At the r2SCAN level, Mn at the Ru/TiN coincidence phase boundary, (0001) plane of Ru against the N-terminated (111) plane of TiN (most stable site, one solute atom per 1.01 nm², matched at 16:13 surface cells, rotated by 13.9°, TiN strained by 0.3% and 0.3%) (remark: an idealized interface, with no sites tried inside the TiN) shows a nearest N neighbor distance of the Mn solute of 2.14 angstrom, a nearest Ru neighbor distance of the Mn solute of 2.68 angstrom, a nearest Ti neighbor distance of the Mn solute of 2.91 angstrom, a net Bader charge of the Mn solute of 1.00 e, a Hirshfeld-partitioned magnetic moment of solute Mn of 3.63 Bohr magnetons and a site volume of the Mn solute from Voronoi tessellation of 12.7 Å^3.